Calculations on K2PbTe3O12 [R-3m, No. 166] with DFT (r2SCAN) yield an electrons per atom (filled shells, Te 5s) of 0.7, a band centre from the valence band top (filled shells, Te 5s) of -9.75 eV, an electrons per atom (filled shells, Te 5p) of 1.2, a band centre from the valence band top (filled shells, Te 5p) of -5.64 eV, an electrons per atom (filled shells, O 2p) of 5.0 and a band centre from the valence band top (filled shells, O 2p) of -2.26 eV. With DFT (r2SCAN), we obtain for Ta3NbGa2C2 [P3m1, No. 156] an electrons per atom (filled shells, Ga 4p) of 2.2, a band centre from the Fermi level (filled shells, Ga 4p) of -3.42 eV, an electrons per atom (filled shells, C 2p) of 3.2 and a band centre from the Fermi level (filled shells, C 2p) of -5.25 eV. Calculations on C16H20Mo6N6NiO22 [P-1, No. 2] with r²SCAN+rVV10 yield an electrons per atom (filled shells, O 2p) of 4.8, a band centre from the valence band top (filled shells, O 2p) of -3.16 eV, an electrons per atom (filled shells, N 2p) of 3.4, a band centre from the valence band top (filled shells, N 2p) of -5.95 eV, an electrons per atom (filled shells, H 1s) of 0.6 and a band centre from the valence band top (filled shells, H 1s) of -6.77 eV. Calculations on LaZnFe2O6 [Pm, No. 6] with r²SCAN+U yield an electrons per atom (filled shells, Fe 3d) of 5.6, a band centre from the valence band top (filled shells, Fe 3d) of -5.69 eV, an electrons per atom (filled shells, O 2p) of 5.0 and a band centre from the valence band top (filled shells, O 2p) of -2.73 eV. Calculations on Ba2Rh5As4 [Fmmm, No. 69] with DFT (r2SCAN) yield an electrons per atom (filled shells, As 4p) of 3.6 and a band centre from the Fermi level (filled shells, As 4p) of -4.31 eV. Calculations on Zr3PdPt2In2Ga [Amm2] with DFT (r2SCAN) yield an electrons per atom (filled shells, Zr 4d) of 2.9, a band centre from the Fermi level (filled shells, Zr 4d) of -2.76 eV, an electrons per atom (filled shells, Pd 4d) of 9.2, a band centre from the Fermi level (filled shells, Pd 4d) of -4.12 eV, an electrons per atom (filled shells, Pt 5d) of 8.8 and a band centre from the Fermi level (filled shells, Pt 5d) of -4.22 eV. With DFT (r2SCAN), we obtain for ZrMn2GeC [Cmcm, No. 63] an electrons per atom (filled shells, Zr 4d) of 2.9, a band centre from the Fermi level (filled shells, Zr 4d) of -3.09 eV, an electrons per atom (filled shells, Mn 3d) of 5.8, a band centre from the Fermi level (filled shells, Mn 3d) of -2.65 eV, an electrons per atom (filled shells, Ge 4s) of 1.4 and a band centre from the Fermi level (filled shells, Ge 4s) of -9.77 eV. Calculations on Na2Li2B2O5 [Cmcm, No. 63] with DFT (r2SCAN) yield an electrons per atom (filled shells, B 2p) of 1.1, a band centre from the valence band top (filled shells, B 2p) of -4.24 eV, an electrons per atom (filled shells, O 2p) of 5.1 and a band centre from the valence band top (filled shells, O 2p) of -2.45 eV. With DFT (r2SCAN), we obtain for LaAgZn2 [F-43m, No. 216] an electrons per atom (filled shells, Zn 3d) of 10 and a band centre from the Fermi level (filled shells, Zn 3d) of -7.14 eV. Calculations on LaAu12Al6 [R-3m, No. 166] with DFT (r2SCAN) yield an electrons per atom (filled shells, Al 3p) of 2.4 and a band centre from the Fermi level (filled shells, Al 3p) of -4.28 eV. With r²SCAN+rVV10, we obtain for La3SbPO [P21/m, No. 11] an electrons per atom (filled shells, Sb 5p) of 3.8, a band centre from the Fermi level (filled shells, Sb 5p) of -2.12 eV, an electrons per atom (filled shells, P 3p) of 3.8, a band centre from the Fermi level (filled shells, P 3p) of -2.61 eV, an electrons per atom (filled shells, O 2p) of 4.7 and a band centre from the Fermi level (filled shells, O 2p) of -5.01 eV. Calculations on ScCr2GeS6 [R3, No. 146] with DFT (r2SCAN) yield an electrons per atom (filled shells, S 3p) of 4.7 and a band centre from the Fermi level (filled shells, S 3p) of -3.78 eV. With r²SCAN+rVV10, we obtain for RbZr2Se6 [Immm] an electrons per atom (filled shells, Rb 4p) of 6.0, a band centre from the Fermi level (filled shells, Rb 4p) of -11.97 eV, an electrons per atom (filled shells, Zr 4d) of 2.7, an electrons per atom (filled shells, Se 4p) of 4.5 and a band centre from the Fermi level (filled shells, Se 4p) of -3.32 eV. With DFT (r2SCAN), we obtain for Ag6Si2O7 [P21] an electrons per atom (filled shells, Ag 4d) of 9.8, a band centre from the valence band top (filled shells, Ag 4d) of -2.73 eV, an electrons per atom (filled shells, Si 3p) of 0.9, a band centre from the valence band top (filled shells, Si 3p) of -5.50 eV, an electrons per atom (filled shells, O 2p) of 5.1 and a band centre from the valence band top (filled shells, O 2p) of -4.06 eV. Calculations on Nd2Fe2O3Se2 [I4/mmm, No. 139] with DFT (r2SCAN) yield an electrons per atom (filled shells, Nd 5d) of 1.3, a band centre from the valence band top (filled shells, Nd 5d) of -4.13 eV, an electrons per atom (filled shells, Fe 3d) of 6.3, a band centre from the valence band top (filled shells, Fe 3d) of -3.12 eV, an electrons per atom (filled shells, O 2p) of 4.9 and a band centre from the valence band top (filled shells, O 2p) of -4.18 eV. Calculations on Fe2B2O5 (iron(II) pyroborate) [P1, No. 1] with r²SCAN+U yield an electrons per atom (filled shells, Fe 3d) of 6.2, a band centre from the valence band top (filled shells, Fe 3d) of -3.50 eV, an electrons per atom (filled shells, B 2p) of 1.1, a band centre from the valence band top (filled shells, B 2p) of -6.76 eV, an electrons per atom (filled shells, O 2p) of 5.1 and a band centre from the valence band top (filled shells, O 2p) of -4.96 eV.